Computed values

RuReB4 (#187), point defect V_B^{×} (site 1 of 2), 24-atom cell by revTPSS → DOS within ~0.4 eV of EF 0.286 states/eV per atom
ThCr2Si2-type Rh2BaAs2, point defect N_i^{×}, 25-atom cell by DFT (PBEsol) → DOS within ~0.4 eV of EF 0.518 states/eV per atom
CrWNb2N2 (#99), point defect V_Nb^{×} (site 2 of 2), 24-atom cell by r2SCAN meta-GGA → DOS within ~0.4 eV of EF 0.390 states/eV per atom
cubic triniobium tin, point defect Zr_Nb, 8.33% Zr by DFT (PBEsol) (remark: doubtful: the average over energy may be far from the value at the Fermi level itself, and can even change the other way) → DOS within ~0.4 eV of EF 1.178 states/eV per atom
VTiBe4 (#216) by revPBE → DOS within ~0.4 eV of EF 0.569 states/eV per atom, spin polarization near EF -38.37 %, highest spin moment of any atom 1.420 μB
WTiCN (#156) by DFT (PBE) → DOS within ~0.4 eV of EF 0.352 states/eV per atom, spin polarization near EF -4.40 %, highest spin moment of any atom 0.473 μB
Ti3HfCN3 (P4/mmm), F substituting for N (next to 6 Ti), 1 in 12 by DFT (PBE) → DOS within ~0.4 eV of EF 0.375 states/eV per atom
WGeSi (#107), point defect In_Si, 1 in 9 by DFT-LDA → DOS within ~0.4 eV of EF 0.227 states/eV per atom
Ga5CoTi (#123) by DFT (PBEsol) → DOS within ~0.4 eV of EF 0.451 states/eV per atom
WTaS2Se2 (#187), point defect In_Ta, 1 in 4 by PBE+D3(BJ) → DOS within ~0.4 eV of EF 0.276 states/eV per atom
theta-CuAl2 (#140), point defect Li_Cu, 1 in 8 by DFT (PBE) → DOS within ~0.4 eV of EF 0.335 states/eV per atom
Al2Zn (#71), point defect Ge_Al, 1 in 18 by RPBE → DOS within ~0.4 eV of EF 0.338 states/eV per atom
MoFeAs2 (#31), point defect W_Mo, 12.5% W by DFT (PBE) → DOS within ~0.4 eV of EF 0.688 states/eV per atom, spin polarization near EF -44.71 %, total spin moment ms of the cell 16.23 μB, highest spin moment of any atom 1.953 μB
Pb2GaHg2Pt (#166), point defect Pt_Ga^{×}, 24-atom cell by r2SCAN meta-GGA → DOS within ~0.4 eV of EF 0.396 states/eV per atom
Re2YGeC (#63) by DFT (PBE) → DOS within ~0.4 eV of EF 0.554 states/eV per atom
ZrTi7N4 (Amm2), neutral N vacancy (site 2 of 3), 24-atom cell by DFT (PBE) → DOS within ~0.4 eV of EF 0.653 states/eV per atom
MoNbB4 (#191), point defect Hf_Nb, 1 in 4 by rev-vdW-DF2 → DOS within ~0.4 eV of EF 0.375 states/eV per atom
ZrW2 (I41/amd), under -2.4% of biaxial strain in the (001) plane by DFT (PBE) → DOS within ~0.4 eV of EF 0.488 states/eV per atom
Au4Ti (#12) by r2SCAN meta-GGA (remark: doubtful) → DOS within ~0.4 eV of EF 0.450 states/eV per atom
Sn3Ge7 (#8) by DFT (PBEsol) → DOS within ~0.4 eV of EF 0.131 states/eV per atom
rhombohedral molybdenum diboride, point defect V_B^{×} (site 2 of 2), 24-atom cell by DFT (PBEsol) → DOS within ~0.4 eV of EF 0.303 states/eV per atom
Si4Sn3Ge (#215) by SCAN → DOS within ~0.4 eV of EF 0.024 states/eV per atom
NaLiBa5CaN2 (Amm2) by DFT (PBEsol) → DOS within ~0.4 eV of EF 0.763 states/eV per atom, ΔH_mix relative to NaLiBa6N2 (P-6m2) and NaLiCa6N2 (P-6m2) 8.970 meV atom⁻¹
NiCoSi4 (#70) by DFT (PBE) → DOS within ~0.4 eV of EF 0.203 states/eV per atom